First-principles data

## (100)-oriented Sc2Cu2Sn surface (P4/mbm, No. 127), 3.5 Å thick film
r²SCAN+SOC results
average DOS within approximately ±0.2 eV of the Fermi level: 0.880 states/eV per atom

## ordered W0.25Mo0.75Ru (P-6m2, No. 187)
vdW-DF3-opt1 results
average DOS within approximately ±0.2 eV of the Fermi level: 0.895 states/eV per atom

## (101)-oriented Zr5Fe4Rh surface (P4/mmm, No. 123), 9.3 Å thick film
HSE06 results
average DOS within approximately ±0.2 eV of the Fermi level: 0.528 states/eV per atom
near-EF spin polarization: -0.46 %
highest spin magnetic moment among all atomic sites: 2.863 μ_B

## (010)-oriented Sc7Co2S2 surface (Imm2, No. 44), 20.3 Å thick film
LDA results
average DOS within approximately ±0.2 eV of the Fermi level: 0.940 states/eV per atom

## (001)-oriented Au5Ag6Cu surface (Immm, No. 71), 18.1 Å thick film
vdW-DF2 results
average DOS within approximately ±0.2 eV of the Fermi level: 0.280 states/eV per atom

## Nb3Pd, (010) slab, ~9 Å thick ({110} of the parent cubic lattice)
HSE06 results
average DOS within approximately ±0.2 eV of the Fermi level: 0.819 states/eV per atom

## Ni6SbTe2 (I4mm), (100) surface, 7.5 Å film
r2SCAN results
average DOS within approximately ±0.2 eV of the Fermi level: 0.849 states/eV per atom

## MgYGe (I4/mmm), (001) surface, 7.6 Å film
PBEsol results
average DOS within approximately ±0.2 eV of the Fermi level: 0.178 states/eV per atom

## MgIn3Sn2, (010) slab, ~14 Å thick, indexed on the ordered crystal's axes
HSE06 results
remark: doubtful
average DOS within approximately ±0.2 eV of the Fermi level: 0.435 states/eV per atom

## (10-11)-oriented Y3Se2 surface (R-3c, No. 167), 14.2 Å thick film
r2SCAN results
average DOS within approximately ±0.2 eV of the Fermi level: 0.671 states/eV per atom

## Ta2CSb2 (R-3m, No. 166), freestanding sheet, 3-layer-thick film
HSE06+D3(BJ) results
average DOS within approximately ±0.2 eV of the Fermi level: 0.322 states/eV per atom

## (0001)-oriented VRh3 surface (P6_3/mmc, No. 194), 6.4 Å thick film
r²SCAN+rVV10 results
average DOS within approximately ±0.2 eV of the Fermi level: 1.148 states/eV per atom

## CaPtGeSi2 (I4mm, No. 107)
r²SCAN+SOC results
average DOS within approximately ±0.2 eV of the Fermi level: 0.250 states/eV per atom

## HfZrCoAs, (100) slab, ca. 10 Å thick, in the ordered crystal's own setting, outermost As sites occupied by Bi
HSE06 results
average DOS within approximately ±0.2 eV of the Fermi level: 0.506 states/eV per atom

## (100)-oriented V2RhGa surface (I4/mmm, No. 139), 6.2 Å thick film
HSE06 results
average DOS within approximately ±0.2 eV of the Fermi level: 0.590 states/eV per atom

## (11-20)-oriented PdNi3In6 surface (P3m1, No. 156), 4.4 Å thick film
HSE06 results
remark: doubtful
average DOS within approximately ±0.2 eV of the Fermi level: 0.368 states/eV per atom

## (100)-oriented PtZn3 surface (I4/mmm, No. 139), 7.6 Å thick film
AM05 results
average DOS within approximately ±0.2 eV of the Fermi level: 0.329 states/eV per atom

## (11-20)-oriented CaIrGaAl surface (R3m, No. 160), 17.1 Å thick film
LDA results
average DOS within approximately ±0.2 eV of the Fermi level: 0.543 states/eV per atom

## (10-11)-oriented Fe3Ga2 surface (R-3m, No. 166), 6.7 Å thick film
HSE06 results
average DOS within approximately ±0.2 eV of the Fermi level: 0.236 states/eV per atom
near-EF spin polarization: -7.57 %
highest spin magnetic moment among all atomic sites: 3.205 μ_B

## Au5Zn2Al2 (C2/m), (010) surface, 8.7 Å film
BLYP results
average DOS within approximately ±0.2 eV of the Fermi level: 0.314 states/eV per atom

## bcc Fe (Im-3m), (110) surface, 11.8 Å film
PBEsol results
average DOS within approximately ±0.2 eV of the Fermi level: 1.059 states/eV per atom
near-EF spin polarization: 24.19 %
highest spin magnetic moment among all atomic sites: 2.440 μ_B
magnetocrystalline anisotropy K per atom (K > 0 for an easy axis): 0.062 meV per atom
MAE per unit area of the film (positive for easy axis): 1.091 mJ/m²
mL (most magnetic element): 0.045 μ_B

## (10-10)-oriented C14 Laves phase KAg2 surface, 9.9 Å thick film
PBEsol results
average DOS within approximately ±0.2 eV of the Fermi level: 0.334 states/eV per atom

## (101)-oriented Ru2CoAl2 surface (I4/mmm, No. 139), 9.0 Å thick film
HISS results
average DOS within approximately ±0.2 eV of the Fermi level: 0.308 states/eV per atom
near-EF spin polarization: 14.21 %
highest spin magnetic moment among all atomic sites: 2.530 μ_B

## (100)-oriented CaRuIrSi2 surface (I-4m2, No. 119), 8.2 Å thick film
r2SCAN results
average DOS within approximately ±0.2 eV of the Fermi level: 0.517 states/eV per atom